{"compound": "one Cu adatom on H/Ge(100)-(2×1) with H–Ge–Ge–H dimers", "method": "GGA-PBEsol", "remark": "the same calculation in r2SCAN+rVV10 missed its lab check on metal adatoms; the adatom is metastable, as it's lower once it enters or rearranges the surface", "energy of adsorption from the free atom (negative for stable adsorption) [eV]": -2.050}
{"compound": "a-InGaZnO (In:Ga:Zn = 3:2:1)", "system": "O atom (bonded to 3 In; 3.77 Å from the defect) at an O vacancy holding two H (charge 0; as two H on metals; the missing O was bonded to 3 In and 1 Ga; nearest metals In at 2.1 Å, Ga at 2.2 Å, In at 2.4 Å, In at 2.4 Å and Ga at 3.7 Å)", "method": "LAK on r2SCAN geometries", "remark": "such values missed their lab check; a learned potential made the glass", "¹⁷O quadrupolar coupling constant C_Q [MHz]": 2.30}
{"compound": "(2×1)-reconstructed Si(100) surface with each dimer atom capped by one H", "system": "Cl atom (bonded to Mo; Cl-Mo 2.27 Å) of intact adsorbed MoOCl4, adsorbate coverage of 0.85 per nm²", "method": "r2SCAN on r2SCAN+rVV10 geometries", "remark": "partly dissociated, with a bond stretched by over 18%; at best metastable, as a reacted form is lower; a bond of the surface opens", "ground-state QTAIM charge of Cl [e]": -0.50, "Bader charge of Cl with the core hole (hole charge included) [e]": 0.10, "Bader electron gain ΔN of the adsorbate in response to core ionization (overestimates the transferred charge)": 0.16}
{"compound": "rhombohedral Bi2Se3", "space_group": "R-3m", "system": "Mg at the Bi position (Mg(Bi))", "method": "r2SCAN+rVV10 with HSE06 band edges", "remark": "this method missed its lab check", "highest stable defect charge state [e]": 0.00, "lowest thermodynamically stable charge state [e]": -1}
{"compound": "the gas-phase reaction [Zn(OMe)2]2 → 2 Zn(OMe)2", "method": "a collision-limit estimate on ωB97M(2)//PBE0-D3(BJ)", "remark": "not checked against measurements", "upper bound on log10(k∞/s⁻¹) at 200 °C": 0.0, "upper bound on log10(k∞/s⁻¹) at 300 °C": 3.3, "upper bound on log10(k∞/s⁻¹) at 400 °C": 5.6}
{"compound": "a free-standing (010) film of 2 cation layers cut from polar orthorhombic (Pca21) HfO2", "system": "polar axis c, with 2 × (O replaced by 2 F) on each face per 26 Å² cell", "method": "r2SCAN on r2SCAN+rVV10 geometries", "remark": "not checked against measurements; the bare film is only metastable; it may have no barrier to the lower form; only metastable", "substitution energy per O replaced with 2 F, relative to the clean slab, with HF as reactant and H2O as by-product (negative if exothermic) [eV]": -2.424}
{"compound": "the reaction CH3OH* → CH3O* + H* on Mo(110) precovered with 2.3 (EtCp) per nm²", "system": "1.75 nm² cell", "method": "rev-vdW-DF2", "remark": "this method missed its lab check on clean surfaces' barriers; it binds differently on the clean surface; the clean surface's cell may differ in width", "transition-state destabilization relative to the clean surface, both energies referenced to the gas (positive = less stable) [eV]": 0.50}
{"compound": "adsorbate-free Ru(0001)", "system": "band of the C-H stretch of CH3 bonded to N (the lower in wavenumber of 2 such; 2 modes per cell) at the reacting site before the step SiMe3* → SiMe2* + Me* (earlier: SiMe3(NMe2) dissociates at its bond to NMe2), lateral cell size 1.0 nm²", "method": "r2SCAN+rVV10", "mean bond distance of the stretching bonds [Å]": 1.109, "Cartesian interatomic force constant along the bond [eV/Å²]": 25.0}
{"compound": "InP", "system": "N–P complex (N(P)–P(In)), charge +1, spin 1/2, about C3v symmetry, nucleus: P with 1 P at 2.26 Å and 3 In at 2.61 to 2.65 Å, 4.57 Å from the atom with the most spin, mean of 3 alike", "method": "r2SCAN on HSE06 geometries", "remark": "this charge is never the stable one; the isotropic part lacks core polarization", "isotropic ³¹P hyperfine coupling constant [MHz]": 9.08, "³¹P anisotropic hyperfine coupling constant b (A∥ = a + 2b) [MHz]": 4.57}
{"compound": "CF3C(O)CC(CF3)O on Rh(100)", "method": "r2SCAN+rVV10//rev-vdW-DF2", "remark": "the same calculation in rev-vdW-DF2 missed its lab check", "formation energy ΔE_f with respect to gaseous H2O, CH4, HF and H2 [eV]": 8.36}
{"compound": "amorphous In-Ga-Zn oxide (In:Ga:Zn = 2:1:2)", "system": "O atom (bonded to 1 In, 1 Ga and 2 Zn; 3.41 Å from the defect) at an O vacancy (charge 0; the missing O was bonded to 2 In and 1 Zn; nearest metals In at 1.9 Å, Zn at 2.3 Å, Zn at 2.6 Å, In at 2.7 Å and Zn at 3.2 Å)", "method": "LAK on r2SCAN geometries", "remark": "such values missed their lab check; a learned potential made the glass; it may ionize in a larger cell", "¹⁷O quadrupolar coupling constant C_Q [MHz]": 1.43}
{"compound": "4H-SiC", "system": "pair made of F at the C position and vanadium at the Si position, 4H polytype, charge +3, spin 1/2, on the quasi-cubic site of C and the quasi-cubic site of Si, about C1 symmetry, nucleus: Si with 4 C at 1.85 to 1.94 Å and 1 V at 2.62 Å, 2.62 Å from the atom with the most spin", "method": "HSE06 hybrid DFT", "remark": "the isotropic part lacks core polarization", "²⁹Si A-tensor principal component of least magnitude [MHz]": -31.5, "²⁹Si A-tensor principal component of second-largest magnitude [MHz]": -32.4, "largest-magnitude principal component of A(²⁹Si) [MHz]": -35.4}